DFT results

HfO2: monoclinic HfO2 with 3 O added, in charge state −2, structure 481c8d by our DFT code (PBEsol) → energy change from the start 1.08 eV
H$_{3}$CO–Si(NH)(O)–CH$_{2}$–Si–H dimer on a surface strained by −1% by Quantum ESPRESSO (PBE, equivalent core) → O 1s binding energy shift 0.97 eV, Si 2p binding energy shift of the left atom 2.99 eV
Be$_{15}$GeS$_{16}$ [No. 217] by DFT (r2SCAN) → density 2.47 g/cc
NaEr(PO$_{4}$)F [No. 12] by PET-OMat corrected by r2SCAN, by classical dynamics (remark: an upper limit) → log10 of the Na tracer diffusion coefficient (or its upper bound) at 600 K with 2% Na vacancies, from MD with a DFT-corrected potential -7.53 cm²/s, log₁₀ σ_Na (ionic, 600 K, 2% of Na sites vacant, value or upper limit) -3.03 log₁₀ of S/cm
hexagonal YbCu$_{5}$ by DFT (r2SCAN) → enthalpy of formation -0.2 eV atom⁻¹
ThCr2Si2-type SrCo2Si2 [I4/mmm], (103) surface, no spin by DFT (r2SCAN) → surface energy σ 1.4 J m-2
TmScS$_{3}$ [No. 148] by hybrid DFT (HSE06) (remark: 4f levels left out) → calculated smallest direct band-gap energy E$_{g}$,dir 3.16 eV
STF-type SiO2 at 340 K and 6 bar by PBE-D3(BJ) → framework energy relative to the quartz phase 10.8 kJ/mol per T